Simulation summary

a free-standing (101) film of 6 cation layers cut from tetragonal (P42/nmc) Hf0.5Zr0.5O2 (indexed on a 3.6 × 3.6 × 5.2 Å cell, Hf and Zr in alternate planes, with 2 H2O taken up on each face, doped with 2 La for Hf and 1 O vacancy per 45 Å² cell, dopants in the second cation layer at the face with the higher vacuum level before doping) was studied in r2SCAN+rVV10 (remark: not checked against measurements), where its mean effective coordination number (ECoN) of La equals 7.5, its average length of the bonds formed by lanthanum equals 2.431 angstrom, its ⟨q_Bader⟩ of La equals 2.14 e, its shortest La–La distance equals 3.53 angstrom, its minimum distance r_min from La to the O vacancy site equals 4.04 angstrom and its change in bond vectors far from the dopant atoms (mean) equals 0.05 angstrom.